First-principles data

| crystal | space group | case | method | remark | energy of formation [eV] |
|---|---|---|---|---|---|
| ScHfPtPd | F-43m | neutral platinum monovacancy (V_{Pt}), relative to the pure elements, supercell of 32 atoms | DFT-HSE06 | doubtful: it includes the strain energy of another functional's geometry | 3.39 |
| YRu6P4 | P-6m2 | neutral ruthenium monovacancy (V_{Ru}) (11-fold site), relative to the pure elements, supercell of 33 atoms | DFT-r2SCAN | - | 1.77 |
| La2Rh3Au | R-3m | neutral gold monovacancy (V_{Au}), relative to the pure elements, supercell of 24 atoms | OFR2 | doubtful: it includes the strain energy of another functional's geometry | 2.53 |
| SnGeSi2Se8 | C2 | neutral selenium monovacancy (V_{Se}) (site 3 of 4), relative to the pure elements, supercell of 48 atoms | DFT (LDA) | doubtful: it includes the strain energy of another functional's geometry | 1.57 |
| IrGaO4 | I41md | neutral native oxygen interstitial (O_{i}), relative to the pure elements, supercell of 24 atoms | DFT-r2SCAN | - | 3.36 |
| In3Ga2Al2As7 | P1 | neutral Ga interstitial, 28-atom cell, from the pure elements | SevenNet-l3i5 (machine-learned potential) | - | 1.83 |
| TiPt2CuAl2 | P2/m | neutral titanium on the platinum site (Ti_{Pt}) (13-fold site), relative to the pure elements, supercell of 36 atoms | DFT-r2SCAN | - | 0.72 |
| Pt5S5Se3Te2 | P3m1 | neutral S-on-Pt antisite (site 3 of 5), 45-atom cell, from the pure elements | DFT-r2SCAN | doubtful: it includes the strain energy of another functional's geometry | 2.63 |
| Pt3Se4Te2 | - | neutral selenium monovacancy (V_{Se}) (site 1 of 4) in a sheet, relative to the pure elements, supercell of 27 atoms | DFT-r2SCAN | - | 2.10 |
| Ba3Ti2O6 | I4/mmm | neutral barium monovacancy (V_{Ba}) (9-fold site), relative to the pure elements, supercell of 44 atoms | r2SCAN+rVV10 | - | 2.17 |
| LaAu7Zn5 | C2 | neutral oxygen at an interstitial site (O_{i}), relative to the pure elements, supercell of 26 atoms | DFT-PBEsol | doubtful: a reported test of magnetic order or of stability may not show what is said of it | -1.69 |
| Al3NP2 | P-4m2 | neutral phosphorus on the aluminum site (P_{Al}) (site 2 of 3), relative to the pure elements, supercell of 48 atoms | MACE-MPA-0+D3(BJ) (machine-learned potential) | - | 1.53 |
| Y3Mn2Ge7 | P2/m | neutral germanium on the manganese site (Ge_{Mn}), relative to the pure elements, supercell of 24 atoms | DFT-r2SCAN | - | 1.62 |
| Zn6S3Se2Te | Cm | neutral S vacancy (site 1 of 3), 36-atom cell, from the pure elements | DFT-HSE06 | - | 3.85 |
| ZrSn3S7Te | P3m1 | neutral tellurium on the tin site (Te_{Sn}) (site 3 of 3), relative to the pure elements, supercell of 36 atoms | r2SCAN+rVV10 | doubtful: it includes the strain energy of another functional's geometry | 1.89 |
| BaSrGa2Al2 | P4mm | neutral gallium monovacancy (V_{Ga}) (site 1 of 2), relative to the pure elements, supercell of 24 atoms | rMS-RPBEl | doubtful: it includes the strain energy of another functional's geometry | 1.99 |